First-principles data

Compound; Symmetry; Case; Theory; Remark; Result
cubic BP; -; Zr_{B}, under the most favourable growth conditions for the dopant, Δμ_Zr = -2.99 eV and Δμ_B = -0.83 eV relative to the elemental phases; r²SCAN with HSE06 band edges; "not converged with the cell's size; not checked against measurements"; "formation energy (charge +1, Fermi level at VBM) 5.80 eV; formation energy (charge 0, Fermi level at VBM) 7.52 eV; formation energy (charge -1, Fermi level at VBM) 9.69 eV; E_form (E_F at midgap) 6.78 eV"
4-layer stack of H-MoTe2 in AbA CaC AbA BcB stacking; -; stacking sequence read from the bottom up, capital letters denote anions; r²SCAN+rVV10; -; lattice constant (fixed at the monolayer value) 3.536 Å
tetragonal (P42/nmc) Hf0.5Zr0.5O2 with Gd on 12.5% of the cation sites and compensating vacancies on 3.12% of the O sites; -; clamped to the polar phase's (111) plane at -2% biaxial strain, in its own lowest orientation, one quasi-random Hf14Zr14Gd4O62 cell; r²SCAN; "not checked against measurements; the tetragonal cell is distorted, and is tetragonal only on average; nearer to cubic than to tetragonal; 4f levels left out"; theoretical E_g (counting any defect levels) 4.48 eV
aqueous conversion of [Ni(C3H5NO2S)(H2O)3] (octahedral, triplet, ligand bound by 1 amine N, 1 carboxyl O and 1 thiol S) to [Ni(C3H5NO2S)(H2O)2] (square pyramidal, triplet, ligand bound by 1 amine N, 1 carboxyl O and 1 thiol S); -; "balanced by liquid water; ligand, in any protonation state: L-cysteinate"; PBE0-D3(BJ)/SMD//B3LYP-D4 with no outer waters; not checked against measurements; change in standard Gibbs free energy at 25 °C 14.1 kJ/mol
gas-phase dissociative ionization e⁻ + Fe(CO)3(SMe2) → Fe(CO)2(SMe2)⁺ + CO + 2 e⁻; -; -; r²SCAN-D4//ωB97X-D3(BJ); "not checked against measurements; a ground state's spin is unsure"; thermochemical reaction threshold ΔE(0 K) 8.43 eV
lone chromium atom on a free-standing one-layer 1H-WS2 membrane with one missing S atom in the top face; -; transition state for permeation through the layer; r²SCAN+rVV10; -; "out-of-plane position relative to the sheet centre plane -0.19 Å; Bader charge of Cr 0.76 e; Hirshfeld spin population of Cr, N↑ − N↓ 0.13 μB; spin moment of the whole cell (N↑ − N↓) 0 μB; distance of closest approach between Cr and W atoms 2.25 Å; distance of closest approach between Cr and S atoms 2.29 Å"
clean W(110); -; "reaction MoCl5 → MoCl4* + Cl* at a full inhibitor layer of diethyl disulfide (bound by Et2S2 → 2 C2H5S*; 2.7 per nm²), less one molecule per cell,, supercell area 1.48 nm², p_gas = 10 Pa"; transition-state theory on rev-vdW-DF2//r²SCAN+rVV10; "not checked against measurements; from a constrained structure, not a true saddle; the inhibitors move aside, over an unknown barrier; the product can fall back, so it assumes a further step that takes 1 s; with estimated vibrations"; "log10 of the net turnover frequency in s⁻¹ at 250 °C, neglecting competing reactions -4.1; log10 of the net turnover frequency in s⁻¹ at 400 °C, neglecting competing reactions -3.0; log10 of the net turnover frequency in s⁻¹ at 550 °C, neglecting competing reactions -2.3"
amorphous Al2O3 on amorphous InGaZn4O7; -; "Si on Zn's site with added H (charge +1; 2.6 Å into the amorphous InGaZn4O7 from the interface; nearest its centre are O at 1.1 Å, H at 1.3 Å and Si at 1.3 Å) in a stack"; PBEsol on HSE06 geometries; "atoms' shifts narrowly missed their lab check; one small model of the interface; includes a wider rearrangement of the stack"; "O 1s ΔBE due to the defect (initial state, single atom, r = 1.1 Å from the defect centre) 0.30 eV; initial-state contribution to the defect-induced O 1s binding-energy shift ΔE_B of an individual atom 2.2 Å from the defect center (algebraically lower of 2 distinct shifts at that distance) 0.72 eV; initial-state O 1s BE shift due to the defect for the atom with the higher of 2 distinct values 2.2 Å from its center 1.40 eV; O 1s ΔBE due to the defect (initial state, single atom, r = 2.3 Å from the defect centre) 1.41 eV; initial-state contribution to the defect-induced O 1s binding-energy shift ΔE_B of an individual atom 2.8 Å from the defect center (algebraically lower of 2 distinct shifts at that distance) -0.28 eV; initial-state O 1s BE shift due to the defect for the atom with the higher of 2 distinct values 2.8 Å from its center 1.21 eV"
amorphous AlOF model; -; reaction Al(acac)2* + F* + Sn(acac)2(g) → Al(acac)3* + SnF(acac)(g) at a top Al atom (originally bonded to 4 F and 2 O), after surface restructuring, in a cell of 1.39 nm²; r²SCAN+rVV10; "not checked against measurements; a state may be metastable; crowded by its periodic images; one site of one small amorphous model"; reaction energy ΔE for taking up the ligand 1.41 eV
otherwise adsorbate-free Si(001)-(2×1); -; "reaction BCl* → B* + Cl* (decomposition of an adsorbed fragment; the group's Cl moves to a surface Si atom that is two bonds from its site) bridging the two atoms of one dimer (Si and Si), 2.36 nm² supercell"; HSE06-D3(BJ)//r²SCAN+rVV10; not checked against measurements; reaction energy (ΔE_rxn) 0.56 eV
substoichiometric polar Pca2_1 ZrO2 with uncompensated oxygen vacancies occupying 3.12% of the O sublattice; -; epitaxial (111) film, 0% in-plane biaxial strain, Zr32O62 supercell, single domain, 1 = long axis, 3 = direction of P with fluorite as reference; r²SCAN; not checked against measurements; clamped-film piezoelectric coefficient d33,f along the film normal -2.22 pm/V
F⁻-induced Si–Ge bond scission in the SiGe model cluster Si(SiH3)2(OH)-GeH3 in water; -; associative attack at 1 molar etchant, with 3 more water molecules included explicitly; LC-ωPBE-D3(BJ)/SMD//B3LYP-D4; "this method missed its lab check; rough, as its top isn't a saddle; a lower path may exist; ωB97M-V's barriers for Ge and SiGe are far above those from measured etch rates"; "Gibbs energy of activation at 25 °C taken as the largest increase from the reactants or any preceding minimum 86.6 kJ/mol; decadic logarithm of the Eyring–Polanyi rate per bond in s⁻¹ at 25 °C with etchant at 1 mol dm⁻³ -2.4"
cubic BAs; F-43m; Zn_{i}, 1×10²⁰ cm⁻³ of defects in the +2 charge state, neglecting phonon-carrier scattering; r²SCAN + T-matrix and Boltzmann transport; this method missed its lab check on dopants that give free carriers; "κ_ph at 300 K for a 20 nm phonon-boundary scattering length 16.8 W/m-K; κ_ph at 300 K for a 100 nm phonon-boundary scattering length 39.0 W/m-K; κ_ph at 300 K for a 1000 nm phonon-boundary scattering length 70.7 W/m-K"
initial complex of YCl3 with Si2H6 on the gas-phase ligand-exchange pathway to YHCl2 + SiH3SiH2Cl; -; spin multiplicity 1; PW6B95-D3(BJ)//ωB97X-D3(BJ); not checked against measurements; H_rel (298 K, separated reactants as zero) -51.5 kJ/mol
greenockite (CdS); -; F_{S}; r²SCAN+rVV10 with HSE06 band edges; this method missed its lab check; "most positive stable charge state 1 e; minimum stable charge state -1 e"
amorphous multicomponent oxide with In, Ga and Zn cations in a mole ratio of 1:1:2; -; "In atom (with a share of the trapped electrons; neighbours O at 2.09, 2.12 and 2.28 Å; nearest metal Zn at 2.53 Å; 2.9 Å from the defect) at interstitial H (charge -1; as a hydroxyl; nearest metals Zn at 2.6 Å, Zn at 2.6 Å, Ga at 2.6 Å, Ga at 2.6 Å and In at 2.9 Å)"; HSE06 ΔSCF on r²SCAN geometries; "not checked against measurements; a learned potential made the glass; metals trap two of the electrons, and in HSE06 such forms are almost never as stable as charge +1; includes a lasting rearrangement of the glass; without the cell's charged background, about 0.2 eV higher per unit of positive charge"; E_B(In 3d) − ⟨E_B(In 3d, defect-free film)⟩ -0.25 eV
gas-phase ligand-exchange reaction SiCl4 + SiH3N(CH3)2 → SiCl3N(CH3)2 + SiH3Cl; -; -; ωB97M-V//ωB97X-D3(BJ); -; "Eckart tunnelling factor κ at 100 °C for the highest TS 1; Eckart tunnelling factor κ at 200 °C for the highest TS 1; Eckart tunnelling factor κ at 300 °C for the highest TS 1; Eckart tunnelling factor κ at 400 °C for the highest TS 1"
a-InGaZnO4 model prepared by cooling at 270 K/ps; -; "Zn atom (bonded to 5 O; 2.52 Å from the defect) at interstitial H (charge +1; as a hydroxyl; nearest metals Ga at 2.3 Å, Zn at 2.5 Å, Zn at 2.7 Å, In at 2.8 Å and In at 3.5 Å)"; r²SCAN; "such values missed their lab check; a learned potential made the glass; includes a lasting rearrangement of the glass"; "⁶⁷Zn C_Q 24.0 MHz; EFG asymmetry parameter η 0.12"
dissociation of Mo(NH3)(CO)2* into Mo(CO)2* and NH3* on Mo/N-terminated β-Mo2N(001); -; -; harmonic transition-state theory on rev-vdW-DF2; "this method missed its lab check on barriers; the surface itself rearranges"; "200 °C forward rate constant, log10(k/s⁻¹) 0.3; 300 °C forward rate constant, log10(k/s⁻¹) 2.7; 400 °C forward rate constant, log10(k/s⁻¹) 4.4"
clean Cu(111); -; ordered monolayer of the phosphonic acid C6H6F9O3P (R-PO(OH)2 → RPO3H* + ½ H2, R = 1H,1H,2H,2H-perfluorohexyl), 2-molecule cell, 3.64 molecules/nm²; rev-vdW-DF2; not checked against measurements; "average reaction energy per adsorbate (uncoated surface and gas as reference, negative = favourable) -1.66 eV; energy change per unit area on reaction of the gas with the uncoated surface (negative if energy is released) -6.0 eV/nm²; WF of the uncoated surface 5.05 eV"
amorphous In-Ga-Zn oxide (In:Ga:Zn = 2:1:2); -; "Zn atom (bonded to 4 O; 3.83 Å from the defect) at an O vacancy (charge +2; the missing O was bonded to 3 In; nearest metals In at 2.5 Å, In at 2.5 Å, In at 2.5 Å, In at 3.3 Å and Zn at 3.4 Å)"; r²SCAN; "not checked against measurements; a learned potential made the glass; includes a lasting rearrangement of the glass; without the cell's charged background, about 0.2 eV higher per unit of positive charge; with the core hole its sign may differ"; "ΔE_B(Zn 1s, initial state) with respect to the pristine-film Zn average -0.20 eV; Zn 1s binding energy shift in the initial-state approximation, relative to the same atom without the defect -0.06 eV"
dried amorphous SiO2, with strained, exposed Si and 1.4 free OH per nm²; -; "C atom (bonded to H and 2 C; C-C 1.37 to 1.44 Å) of intact adsorbed pyrrole, coverage 0.69 per nm²"; HSE06 ΔSCF on r²SCAN+rVV10 geometries; "its lab check passed, but had no case like this; one small patch, and a learned potential made the glass; the surface is metastable, as it has a lower form; less sure, as electrons probably drifted into a level that the hole pulls down"; C 1s core-electron binding energy (CEBE) from the adsorbate-free substrate's vacuum level on a scale anchored to one measured line 291.72 eV
Bi on Se's site in free-standing monolayer InSe; -; -; r²SCAN+rVV10; "a lower bound, as the guest's own compounds aren't counted; not checked against measurements"; "formation enthalpy of the neutral defect in the In-rich limit, with the Bi chemical potential set by solid Bi 1.28 eV; formation enthalpy of the neutral defect in the Se-rich limit, with the Bi chemical potential set by solid Bi 2.48 eV"
surface reaction RuH(PF2)(PF3)2_ads → RuH(PF2)(PF3)_ads + PF3_ads over Ru(0001); -; -; rev-vdW-DF2; this method puts whole depositions too far uphill; ΔE_r (each adsorbed species calculated separately) -0.03 eV